Calculated properties

At the r2SCAN+U level, LiAgMnCl6 in P-31c shows a magnitude of C_Q(Cl) of 38.4 MHz and a highest-frequency Cl NQR line of 19.8 MHz.
At the r2SCAN+U level, BaYCoMnO5 in Cm shows a magnitude of C_Q(Mn) of 15.1 MHz and a highest-frequency Mn NQR line of 4.52 MHz.
At the r2SCAN level, ZrIn2Al in I-4m2 shows a magnitude of C_Q(Al) of 4.15 MHz and a highest-frequency Al NQR line of 1.25 MHz.
According to r2SCAN, Sc2TiPt9 in P4/mmm has a magnitude of C_Q(Ti) of 2.98 MHz and a highest-frequency Ti NQR line of 0.639 MHz.
According to r2SCAN, KGeON in Pca2_1 has a magnitude of C_Q(Ge) of 28.5 MHz, a highest-frequency Ge NQR line of 4.68 MHz, a V_zz(O) of 9.60 ×10²¹ V/m², an O quadrupolar asymmetry parameter η_Q of 0.14, a magnitude of C_Q(O) of 5.94 MHz and a highest-frequency O NQR line of 1.78 MHz.
At the r2SCAN level, La2Ni9Ge in Cmmm shows a magnitude of C_Q(Ge) of 11.7 MHz and a highest-frequency Ge NQR line of 1.83 MHz.
According to r2SCAN+rVV10, NaOH in P2_1/m has a magnitude of C_Q(O) of 8.58 MHz, a highest-frequency O NQR line of 2.57 MHz, a V_zz(H) of 4.52 ×10²¹ V/m², a H quadrupolar asymmetry parameter η_Q of 0.00, a magnitude of C_Q(H) of 0.312 MHz and a highest-frequency H NQR line of 0.234 MHz.
According to r2SCAN, Bi2ZnTiO6 in Amm2 has a magnitude of C_Q(Zn) of 18.4 MHz, a highest-frequency Zn NQR line of 4.97 MHz, a V_zz(Ti) of 6.14 ×10²¹ V/m², a Ti quadrupolar asymmetry parameter η_Q of 0.63, a magnitude of C_Q(Ti) of 36.7 MHz and a highest-frequency Ti NQR line of 7.52 MHz.
At the r2SCAN+rVV10 level, C4H8MgN2O8S in P-1 shows a magnitude of C_Q(S) of 37.1 MHz and a highest-frequency S NQR line of 18.9 MHz.
According to r2SCAN, LaNiIrSnP in P4/nmm has a magnitude of C_Q(Ni) of 6.42 MHz, a highest-frequency Ni NQR line of 3.21 MHz, a V_zz(Sn) of -17.3 ×10²¹ V/m², a Sn quadrupolar asymmetry parameter η_Q of 0.00, a V_zz(P) of -2.36 ×10²¹ V/m² and a P quadrupolar asymmetry parameter η_Q of 0.00.
According to r2SCAN+U+rVV10, Rb2KCrI6 in R-3 has a magnitude of C_Q(K) of 1.07 MHz, a highest-frequency K NQR line of 0.535 MHz, a V_zz(Cr) of -0.061 ×10²¹ V/m², a Cr quadrupolar asymmetry parameter η_Q of 0.00, a magnitude of C_Q(Cr) of 0.223 MHz and a highest-frequency Cr NQR line of 0.111 MHz.
According to r2SCAN+rVV10, Ba2GeTe5 in Cm has a magnitude of C_Q(Ge) of 36.1 MHz and a highest-frequency Ge NQR line of 5.96 MHz.
According to r2SCAN+U, BaV4F12 in I4/mmm has a magnitude of C_Q(V) of 5.52 MHz and a highest-frequency V NQR line of 1.18 MHz.
At the r2SCAN level, MnNi3Zn2 in P4/mmm shows a magnitude of C_Q(Zn) of 1.47 MHz and a highest-frequency Zn NQR line of 0.441 MHz.
According to r2SCAN+U, CoInGaO4 in Imma has a magnitude of C_Q(In) of 45.5 MHz, a highest-frequency In NQR line of 7.08 MHz, a V_zz(Ga) of -1.36 ×10²¹ V/m², a Ga quadrupolar asymmetry parameter η_Q of 0.76, a magnitude of C_Q(Ga) of 5.61 MHz and a highest-frequency Ga NQR line of 3.07 MHz.
At the r2SCAN level, La2MgPdO6 in R-3 shows a magnitude of C_Q(Mg) of 1.86 MHz, a highest-frequency Mg NQR line of 0.559 MHz, a V_zz(O) of 10.4 ×10²¹ V/m², an O quadrupolar asymmetry parameter η_Q of 0.17, a magnitude of C_Q(O) of 6.42 MHz and a highest-frequency O NQR line of 1.92 MHz.
According to r2SCAN+rVV10, ordered Hf0.25Zr0.75S2 in R-3m has a magnitude of C_Q(Zr) of 2.13 MHz and a highest-frequency Zr NQR line of 0.588 MHz.
At the r2SCAN level, CaCuCrS3 in P21/m shows a magnitude of C_Q(Cu) of 5.85 MHz, a highest-frequency Cu NQR line of 3.32 MHz, a V_zz(Cr) of -1.79 ×10²¹ V/m², a Cr quadrupolar asymmetry parameter η_Q of 0.65, a magnitude of C_Q(Cr) of 6.51 MHz and a highest-frequency Cr NQR line of 3.48 MHz.
According to r2SCAN, RuRh5Pd2 in I4/mmm has a magnitude of C_Q(Pd) of 27.1 MHz and a highest-frequency Pd NQR line of 8.13 MHz.
According to r2SCAN, RbBO2 in R-3c has a magnitude of C_Q(B) of 2.40 MHz and a highest-frequency B NQR line of 1.31 MHz.
At the r2SCAN level, CoPa2ZrS5 in Cmc2_1 shows a magnitude of C_Q(Zr) of 11.6 MHz and a highest-frequency Zr NQR line of 3.48 MHz.
At the r2SCAN level, Zr2PtAl3 in P6_3/mmc shows a magnitude of C_Q(Al) of 4.22 MHz and a highest-frequency Al NQR line of 1.20 MHz.
At the r2SCAN level, Nb2Pd8Ge in Immm shows a magnitude of C_Q(Ge) of 45.1 MHz and a highest-frequency Ge NQR line of 7.22 MHz.
According to r2SCAN+U, kutnahorite (CaMn(CO3)2) has a magnitude of C_Q(Mn) of 7.29 MHz, a highest-frequency Mn NQR line of 2.19 MHz, a V_zz(C) of 3.00 ×10²¹ V/m², a C quadrupolar asymmetry parameter η_Q of 0.00, a V_zz(O) of 12.3 ×10²¹ V/m² and an O quadrupolar asymmetry parameter η_Q of 0.94.